Task: estimate the HSE06 result for BiGaO₃ in Pcca.
Answer: theoretical least direct gap 3.15 eV and theoretical band gap with spin-orbit coupling 2.89 eV

Q: What does r2SCAN give for Ag₂SnSe₃ in Cmc2₁?
A: The electronic permittivity by r2SCAN is 10.87.

Task: estimate the a search for surface states (r2SCAN) result for Ca₅Si₂N₆ in C2/m.
Answer: theoretical reach of empty surface states into the gap 1.25 eV, theoretical reach of filled surface states into the gap 0.03 eV and theoretical part of the gap that surface states fill 1.27 eV

Q: What does r2SCAN give for a fluorine interstitial in Ti₄TaN₄ in I4/m (remark: with one N atom pushed out of its site)?
A: The volume that one added F atom takes up is 5.4 Å³.

Q: What does r2SCAN give for the (1 0 0) surface of NaNi₄Zn₈ in I4/mmm (without spin polarization)?
A: The surface energy is 1.2 J/m².

Task: estimate the r2SCAN result for MgHf₂N₃ in Pnma.
Answer: density 10.46 g/cm³, energy above competing phases 5 meV/atom, cohesive energy 6.57 eV/atom and states at Fermi level 0.15 per eV per atom

Q: What does HSE06 give for Ca2LaFe2GaO8 in Pm?
A: The largest atomic moment is 3.95 μB, the magnetisation is 0.00 T and the lead of parallel spins over the best other order is -119 meV per magnetic atom.

Task: estimate the r2SCAN result for a neutral vacancy on the manganese sublattice in MnGaAl₂ in P4₂/mnm.
Answer: change of the net moment by a vacancy 2.49 μB